{"compound": "RuRh2Pt", "space_group": "I4/mmm", "method": "HISS", "electronic density of states near the Fermi level (within about 0.4 eV) [states/eV per atom]": 0.773}
{"compound": "Ni2YbB2C", "space_group": "I4/mmm", "system": "substitutional P on the C site, substituted fraction x = 1/5", "method": "OFR2", "electronic density of states near the Fermi level (within about 0.4 eV) [states/eV per atom]": 0.274}
{"compound": "Ti5Se4", "space_group": "I4/m", "method": "HSEsol", "electronic density of states near the Fermi level (within about 0.4 eV) [states/eV per atom]": 0.551}
{"compound": "HfTe3", "space_group": "P21/m", "method": "r2SCAN+D3(BJ)", "electronic density of states near the Fermi level (within about 0.4 eV) [states/eV per atom]": 0.295, "Voigt–Reuss–Hill shear modulus [GPa]": 20.05, "polycrystalline Young's modulus (Hill) [GPa]": 50.97, "VRH Poisson's ratio": 0.271}
{"compound": "Fe2Nb2Y", "space_group": "I4/mmm", "system": "neutral Nb-on-Fe antisite defect, 25-atom host supercell", "method": "r2SCAN+rVV10", "electronic density of states near the Fermi level (within about 0.4 eV) [states/eV per atom]": 0.773}
{"compound": "AlGa4Au3Ca2", "space_group": "C222", "system": "substitutional Ge on the Ga site (site 2 of 3), substituted fraction x = 1/12", "method": "HSE06", "electronic density of states near the Fermi level (within about 0.4 eV) [states/eV per atom]": 0.335}
{"compound": "Ca2Nb3O8", "space_group": "C2/m", "system": "Ta substituting for Nb (site 2 of 2), 1 in 6", "method": "r2SCAN+SOC", "remark": "doubtful: the average over energy may be far from the value at the Fermi level itself, and can even change the other way", "electronic density of states near the Fermi level (within about 0.4 eV) [states/eV per atom]": 0.165}
{"compound": "Al5W2", "space_group": "P4/mbm", "method": "r2SCAN+D3(BJ)-ATM", "electronic density of states near the Fermi level (within about 0.4 eV) [states/eV per atom]": 0.410}
{"compound": "Nb8CuRh7", "space_group": "Fmmm", "system": "close pair", "method": "PBEsol", "electronic density of states near the Fermi level (within about 0.4 eV) [states/eV per atom]": 0.841, "defect–defect interaction energy (negative if attractive) [eV]": 0.043}
{"compound": "CuPdMg3", "space_group": "Cmcm", "system": "neutral Mg vacancy (site 3 of 3), 30-atom host supercell", "method": "OFR2", "electronic density of states near the Fermi level (within about 0.4 eV) [states/eV per atom]": 0.356}
{"compound": "Nb4Ta3Zr", "space_group": "P4/mmm", "system": "neutral Ta vacancy (site 2 of 3), 32-atom host supercell", "method": "rev-vdW-DF2", "electronic density of states near the Fermi level (within about 0.4 eV) [states/eV per atom]": 1.282}
{"compound": "Ti6Ga2As", "space_group": "P-62m", "system": "Li substituting for Ga, 16.7% Li", "method": "r2SCAN", "electronic density of states near the Fermi level (within about 0.4 eV) [states/eV per atom]": 0.882}
{"compound": "Ba6Mg5Ag", "space_group": "Cmmm", "method": "r2SCAN", "electronic density of states near the Fermi level (within about 0.4 eV) [states/eV per atom]": 0.919}
{"compound": "NiPt5As", "space_group": "Pmmm", "system": "substitutional Sn on the As site, substituted fraction x = 1/4", "method": "PBEsol", "electronic density of states near the Fermi level (within about 0.4 eV) [states/eV per atom]": 1.108, "total spin magnetic moment of the cell [Bohr magnetons]": 0.000, "maximum local spin moment [Bohr magnetons]": 0.654}
{"compound": "cubic Al3Ti", "system": "substitutional Mg on the Ti site, substituted fraction x = 1/8", "method": "PBEsol", "electronic density of states near the Fermi level (within about 0.4 eV) [states/eV per atom]": 0.538}
{"compound": "Sn2Cu3Ni3", "space_group": "Pmmm", "system": "neutral Ni vacancy (next to 6 Cu, 2 Ni and 4 Sn), 32-atom host supercell", "method": "PBEsol", "electronic density of states near the Fermi level (within about 0.4 eV) [states/eV per atom]": 0.512}